Calculations on a mercury dopant on an aluminum site in rhombohedral lanthanum aluminate in R-3c, #167 (1/14 substitution) with PBE0 yield a net spin magnetic moment per cell of 1 μB and a highest spin magnetic moment among all atomic sites of 0.254 μB.

Calculations on a cadmium dopant on a zinc site in a sheet of zinc molybdate (1/6 substitution) with r2SCAN meta-GGA (remark: doubtful) yield an electron affinity of 4.51 eV.

With mBEEF, we obtain for a neutral ruthenium-on-tungsten antisite in NbRuTiW in Pmmm, #47 (32-atom host supercell, chemical potentials taken from the elemental phases) (remark: doubtful: it includes the strain energy of another functional's geometry) a defect formation enthalpy ΔHf of -1.25 eV.

With r2SCAN meta-GGA, we obtain for neutral interstitial oxygen in IrMnO4 in I41md, #109 (24-atom supercell) a greatest distance moved by any host atom of 0.520 Å.

Calculations on neutral hydrogen in an interstitial position in B2BaRh2 in I4/mmm, #139 (25-atom supercell) with DFT (PBEsol) yield a near-Fermi-level density of states (DOS, window half-width ≈ 0.4 eV) of 0.298 states/eV per atom.

Calculations on Sc3Pd2Zn3 in P-62m with DFT (PBEsol) (remark: without LO-TO splitting) yield an ω_max(Γ) of 260 cm⁻¹.

With MS1, we obtain for Al10Co8CuIr in P2/m, #10 (remark: doubtful: it includes the strain energy of another functional's geometry) a ΔHf of -0.66 eV per atom.

With HSE06 hybrid DFT, we obtain for an indium dopant on a zinc site in a sheet of SSeSnZn (1/9 substitution) (remark: doubtful: the k-mesh, or the interpolation on it, may be too coarse) a calculated maximum gap around the Fermi energy of 1.363 eV, a net spin magnetic moment per cell of 1 μB and a highest spin magnetic moment among all atomic sites of 0.154 μB.

With r2SCAN meta-GGA, we obtain for AgLaO8SSe in P3m1, #156 a mass density of 4.264 g/cc, an average nearest-neighbor distance of 1.717 Å, a lattice parameter a of 5.356 Å, a c lattice constant of 7.615 Å, a mean interatomic distance between sulfur and its 4 nearest neighbouring atoms of 1.480 Å and a mean interatomic distance between selenium and its 4 nearest neighbouring atoms of 1.651 Å.

With LAK, we obtain for Ca6HfSe8 in Fm-3m (remark: doubtful: it includes the strain energy of another functional's geometry) a ΔHf of -2.07 eV per atom.

Calculations on a lutetium dopant on a scandium site (15-fold site) in Sc5Si3 in P63/mcm, #193 (1/30 substitution) with DFT (PBEsol) yield a near-Fermi-level density of states (DOS, window half-width ≈ 0.4 eV) of 0.694 states/eV per atom.

Calculations on AsCa4Cd2PSb2 in Cm, #8 with DFT (PBEsol) yield a median energy of optical transitions of 2.991 eV and a formation energy referenced to the Cmc21 phases of Ca2CdAsSb and Ca2CdPSb of 1.123 meV/atom.